First-principles data

- hydrogen transfer from Si$_3$H$_8$* to the Sc/Si-terminated ScSi(010) surface (c < a < b axis convention) to give SiH$_3$SiHSiH$_3$* and H*: harmonic transition-state theory on r2SCAN+rVV10//rev-vdW-DF2 (remark: the same calculation in rev-vdW-DF2 missed its lab check on barriers; it probably has a faster way to split) log10 of the forward rate constant in s⁻¹ (200 °C) 9.0, log10 of the forward rate constant in s⁻¹ (300 °C) 10.1, log10 of the forward rate constant in s⁻¹ (400 °C) 10.9, log10 of the backward rate constant in s⁻¹ (300 °C, per site at unit coverages) 7.8, log10 of the reaction probability per collision from the gas (300 °C) 0.0